Task: estimate the r2SCAN result for the (101) surface of BaPtAuSn2 (P4/nmm) (ending in AuSn over PtSn).
Answer: workfunction 4.55 eV

Task: estimate the r²SCAN+rVV10 with HSE06 band edges result for a H interstitial in rocksalt LaP (Fm-3m, no. 225) (growth conditions giving the lowest defect formation energy).
Answer: defect formation energy at the valence band maximum (q = +1) 0.55 eV and defect formation energy at the valence band maximum (q = 0) 0.67 eV

Q: What does r²SCAN with HSE06 band edges give for Te at the Sb position in Ag2BiSbSe4 (Imma, no. 74) (remark: further charges may be stable)?
A: The full width at half maximum of the emission band at room temperature for hole capture at charge 0 is 0.21 eV.

Task: estimate the r²SCAN with HSE06 band edges result for Ca at the Y position in orthorhombic YF3 (Pnma, no. 62) (growth conditions giving the lowest defect formation energy) (remark: further charges may be stable).
Answer: defect formation energy at the valence band maximum (q = 0) 1.12 eV and defect formation energy at the valence band maximum (q = -1) 3.31 eV

Q: What does r²SCAN+rVV10 with HSE06 band edges give for Sn vacancy in Cu2HgSnTe2Se2 (C2) (in the growth that favours it most)?
A: The defect formation energy at the valence band maximum (q = +2) is 1.64 eV, the defect formation energy at the valence band maximum (q = +1) is 1.99 eV and the defect formation energy at the valence band maximum (q = -2) is 3.06 eV.

Q: What does r²SCAN with HSE06 band edges give for Ge at the Sb position in CsSbF6 (R-3, no. 148) (remark: further charges may be stable)?
A: The number of unpaired electrons (q = 0) is 1 and the number of unpaired electrons (q = -1) is 0.00.

Q: What does HSE06 give for a Te-on-Sc antisite defect in Sc2TeO6 (P42/mnm, no. 136)?
A: The charge-state transition level (3+/1+) referenced to the VBM is 1.68 eV and the charge-state transition level (3+/1+) under the CBM is 2.66 eV.

Q: What does r2SCAN give for the (10-11) surface of Zr2Ru3Sb2 (R3m) (ending in Zr over Ru, Sb, Ru, Zr and Ru, from the bulk band edges)?
A: The ionisation energy is 3.05 eV.

Task: estimate the HSE06 result for the (101) surface of HgBeTe2 (I-42d, no. 122) (outermost layer a half layer of Te, subsurface Hg, from the bulk band edges).
Answer: EA 3.80 eV

Q: What does r2SCAN give for a neutral vanadium vacancy in Ca2V2O7(O2) (C2/c, no. 15) (vanadium chemical potential at its upper limit)?
A: The defect formation energy (no ionic relaxation) is 17.22 eV and the change in total magnetization is 1 μB.

Q: What does HSE06 give for the (210) surface of cubic perovskite CsCdF3 (Pm-3m) (ending in F (out of CdF2) over Cs (out of CsF) and CdF2, from the bulk band edges)?
A: The ionisation energy is 8.09 eV.

Q: What does r²SCAN with HSE06 band edges give for Mg at the La position in BaLa2PdO5 (P4/mbm, no. 127) (remark: further charges may be stable)?
A: The zero-phonon line for electron capture in charge state 0 is 3.60 eV, the E_rel (e⁻ capture at q = 0) is 0.74 eV, the mean phonon energy E_ph for capture of an electron by the 0 charge state is 64 meV, the HR factor S, lower limit (e⁻ capture, charge state 0) is 11.5, the classical energy barrier to non-radiative electron capture by the defect in charge state 0 is 2.76 eV and the PL peak position for radiative electron capture by the 0 charge state is 2.86 eV.